Simulation summary

CsNbO3 (R3m) by DFT (LDA) (remark: doubtful) → hole effective mass mh* harmonically averaged over directions 1.490 m_e
tetragonal ordered Cs0.5Rb0.5SrBi (P4mm, No. 99) by LAK → hole effective mass mh* harmonically averaged over directions 0.878 m_e